r2SCAN+rVV10 run on Si(100)-(2×1), with one Cl on each dimer atom, etch step (*Ge)2(*GeCl)SiCl + Cl(g) → (*Ge)(*GeCl)SiCl2 + *Ge• (Cl• breaking the Si-Ge back bond, from the Si side; Ge in place of three of the site's Si neighbours), 1.18 nm² cell (remark: its electronic state is in doubt; the saddle covers only part of the step; the saddle may be that of another motion) finished: Si-Cl separation at the saddle point (bond formed in the reaction) = 2.68 Å, silicon-germanium distance in the transition-state geometry, for the bond that breaks = 2.51 Å, ω_imag at the TS, lower bound on its absolute value = 182 1/cm